At the DFT-r2SCAN level, a neutral Mg-on-Zn antisite defect (MgZn) (site 3 of 3) in MgZnSe2 (Cm) (relative to the pure elements, supercell of 24 atoms) shows an energy of formation of -1.22 eV.